Task: estimate the PET-OMAD-S (machine-learned potential) result for InAlSe2 (Cc, monoclinic).
Answer: G_VRH 14.50 GPa, Young's modulus E in the Hill approximation 36.24 GPa, Hill-averaged Poisson ratio 0.250, polycrystalline longitudinal elastic wave velocity vl 2.996 km s⁻¹, transverse sound velocity vt of the polycrystalline aggregate 1.730 km s⁻¹ and θD from the mean sound velocity 193.8 K

Q: What does SevenNet-l3i5 (machine-learned potential) give for Rb2CdSnCl6(10-10) (R-3, rhombohedral) (film thickness 6.6 Å)?
A: The surface energy σ is 0.11 J/m2.

Q: What does PBEsol give for Cd substituting for Al in CrAlF6 (R-3) (1 in 4)?
A: The M_tot per cell is 11 μ_B and the maximum local spin moment is 2.479 μ_B.

Task: estimate the LDA result for the Cd(Al) defect (14-fold site) in LaCr4Al8 (C2/m, monoclinic) (1 in every 16 substituted) (remark: doubtful: it includes the strain energy of another functional's geometry).
Answer: energy of substitution 0.98 eV

Q: What does PBEsol give for the Ru(Pt) defect (site 1 of 3) in Pt3Al (P4/mbm, tetragonal) (1 in every 24 substituted)?
A: The density of states within about 0.4 eV of the Fermi energy is 0.628 states/eV per atom.

Q: What does HSE06 give for inverse perovskite Sr3GeO(100) (Pnma, orthorhombic) (film thickness 10.6 Å)?
A: The surface energy σ is 0.59 J/m2.

Q: What does AM05 give for the neutral V(Ag) defect in AgCu2I4 (I-4, tetragonal) (vs. pure elements, 35 atoms/cell) (remark: doubtful: it includes the strain energy of another functional's geometry)?
A: The formation enthalpy is 0.74 eV.

Q: What does TM give for YAu2Al2(100) (I4/mmm, tetragonal) (film thickness 8.2 Å) (remark: doubtful: it includes the strain energy of another functional's geometry)?
A: The surface energy σ is 1.56 J/m2.